{"compound": "Si", "space_group": "Fd-3m, #227", "system": "substitutional W on the Si site at the 90° Shockley partial dislocation, Burgers vector 1/6⟨112⟩, line along ⟨110⟩, glide plane (111), core structure: glide set, with the double-period reconstruction, one defect per 15.4 Å of line", "method": "DFT (r2SCAN)", "distance from W to its nearest atom (at the core, charge -1) [Å]": 2.33, "Löwdin charge of W (at the core, charge -1) [e]": 0.27, "Hirshfeld moment of W (at the core, charge -1) [μB]": 0.67, "distance of its best site from the core's centre (charge -1) [Å]": 0.3, "excess Voronoi volume of its best site in the clean core (charge -1) [%]": 2.3}
{"compound": "Ti", "space_group": "P6₃/mmc, #194", "system": "tungsten on the titanium site at the prism-plane a-type edge dislocation, 1/3⟨11-20⟩(1-100) slip system, line direction ξ = [0001], 1 defect per 9.2 Å of line length", "method": "DFT (PBEsol)", "distance from W to its nearest atom (in the bulk) [Å]": 2.82, "Löwdin charge of W (in the bulk) [e]": -0.20}